First-principles data

Within r2SCAN, monoclinic TmV31C31H in C2/m is found to have a mass per unit volume of 6.07 g/cm^3, a formation energy with respect to competing phases of 95 meV per atom and a density of states at the Fermi energy of 0.51 per eV per atom.
trigonal Rb3As2Cl9 in P-3m1 was studied in r2SCAN+rVV10, where its mass per unit volume equals 3.11 g/cm^3, its formation energy with respect to competing phases equals -35 meV per atom and its E_coh per atom equals 3.01 eV per atom.
K9HC13O(OH)8 in P-1 was studied in r2SCAN+rVV10, where its mass per unit volume equals 2.19 g/cm^3, its formation energy with respect to competing phases equals 49 meV per atom and its E_coh per atom equals 4.83 eV per atom.
Within PBEsol, trigonal Hf4AgB6Bi in P3m1 is found to have a mass per unit volume of 11.81 g/cm^3, a formation energy with respect to competing phases of 62 meV per atom and a density of states at the Fermi energy of 0.20 per eV per atom.
orthorhombic Ca5YGe3 in Cccm was studied in r2SCAN, where its mass per unit volume equals 3.12 g/cm^3, its formation energy with respect to competing phases equals 43 meV per atom, its E_coh per atom equals 3.61 eV per atom and its density of states at the Fermi energy equals 0.49 per eV per atom.
monoclinic NaMg2Al2SbTe4 in Cm was studied in r2SCAN+rVV10, where its mass per unit volume equals 3.84 g/cm^3 and its E_coh per atom equals 3.24 eV per atom.
tetragonal ZrTaSi2PS in P4/nmm was studied in r2SCAN, where its mass per unit volume equals 6.71 g/cm^3, its formation energy with respect to competing phases equals 78 meV per atom, its E_coh per atom equals 5.83 eV per atom and its density of states at the Fermi energy equals 0.19 per eV per atom.
Cr4Si2O9F2 in P321 was studied in r2SCAN+U+rVV10, where its mass per unit volume equals 3.95 g/cm^3 and its formation energy with respect to competing phases equals 49 meV per atom.